{"formula": "BaMgPt2Ga2", "sg": "P-3m1", "xc": "r²SCAN", "Drude plasma energy ħΩ_p [eV]": 5.43, "Fermi velocity v_F (rms) [×10⁵ m/s]": 7.41, "product of resistivity and mean free path [×10⁻¹⁶ Ω m²]": 13.4, "smallest intraband plasma frequency [eV]": 1.81, "maximum plasma frequency [eV]": 6.52, "product of resistivity and electron mean free path along the most favourable axis [×10⁻¹⁶ Ω m²]": 9.53}
{"formula": "Mg4Zn2Ga5", "sg": "P2/m", "xc": "r²SCAN", "Drude plasma energy ħΩ_p [eV]": 7.69, "Fermi velocity v_F (rms) [×10⁵ m/s]": 11.3, "product of resistivity and mean free path [×10⁻¹⁶ Ω m²]": 9.90, "smallest intraband plasma frequency [eV]": 6.88, "maximum plasma frequency [eV]": 8.62, "product of resistivity and electron mean free path along the most favourable axis [×10⁻¹⁶ Ω m²]": 8.24}
{"formula": "La3Zn2Ga", "sg": "Cmmm", "xc": "r²SCAN", "Drude plasma energy ħΩ_p [eV]": 3.51, "Fermi velocity v_F (rms) [×10⁵ m/s]": 3.29, "product of resistivity and mean free path [×10⁻¹⁶ Ω m²]": 16.0, "smallest intraband plasma frequency [eV]": 3.09, "maximum plasma frequency [eV]": 3.75, "product of resistivity and electron mean free path along the most favourable axis [×10⁻¹⁶ Ω m²]": 13.6}
{"formula": "Y4Pt3Ga16", "sg": "P4/mmm", "xc": "r²SCAN", "Drude plasma energy ħΩ_p [eV]": 3.37, "Fermi velocity v_F (rms) [×10⁵ m/s]": 5.95, "product of resistivity and mean free path [×10⁻¹⁶ Ω m²]": 27.4, "smallest intraband plasma frequency [eV]": 2.15, "maximum plasma frequency [eV]": 3.84, "product of resistivity and electron mean free path along the most favourable axis [×10⁻¹⁶ Ω m²]": 21.6}
{"formula": "Mg6ZnBi", "sg": "Amm2", "xc": "r²SCAN", "Drude plasma energy ħΩ_p [eV]": 4.94, "Fermi velocity v_F (rms) [×10⁵ m/s]": 7.66, "product of resistivity and mean free path [×10⁻¹⁶ Ω m²]": 16.3, "smallest intraband plasma frequency [eV]": 4.19, "maximum plasma frequency [eV]": 5.50, "product of resistivity and electron mean free path along the most favourable axis [×10⁻¹⁶ Ω m²]": 13.2}
{"formula": "Y6RhCu5", "sg": "Cmmm", "xc": "r²SCAN", "Drude plasma energy ħΩ_p [eV]": 4.21, "Fermi velocity v_F (rms) [×10⁵ m/s]": 4.58, "product of resistivity and mean free path [×10⁻¹⁶ Ω m²]": 13.7, "smallest intraband plasma frequency [eV]": 4.10, "maximum plasma frequency [eV]": 4.27, "product of resistivity and electron mean free path along the most favourable axis [×10⁻¹⁶ Ω m²]": 13.3}
{"formula": "TaNbSi", "sg": "Fmmm", "xc": "r²SCAN", "Drude plasma energy ħΩ_p [eV]": 3.28, "Fermi velocity v_F (rms) [×10⁵ m/s]": 3.65, "product of resistivity and mean free path [×10⁻¹⁶ Ω m²]": 18.1, "smallest intraband plasma frequency [eV]": 2.91, "maximum plasma frequency [eV]": 3.83, "product of resistivity and electron mean free path along the most favourable axis [×10⁻¹⁶ Ω m²]": 14.8}
{"formula": "Pd9BiSb2", "sg": "P4/mmm", "xc": "r²SCAN", "Drude plasma energy ħΩ_p [eV]": 4.22, "Fermi velocity v_F (rms) [×10⁵ m/s]": 3.45, "product of resistivity and mean free path [×10⁻¹⁶ Ω m²]": 11.2, "smallest intraband plasma frequency [eV]": 4.02, "maximum plasma frequency [eV]": 4.31, "product of resistivity and electron mean free path along the most favourable axis [×10⁻¹⁶ Ω m²]": 10.8}